HCHO adsorbed on the Ir(111) surface with 1.9 preadsorbed Cp ligands per nm², periodic surface cell of 1.61 square nanometres | rev-vdW-DF2 (remark: the layer has a lower arrangement that the search missed) | shortest adsorbate-to-substrate C–Ir bond distance 2.09 angstrom | shortest adsorbate-to-substrate O–Ir bond distance 2.20 angstrom | r(C–H) within the adsorbate 1.10 angstrom | r(C–O) within the adsorbate 1.42 angstrom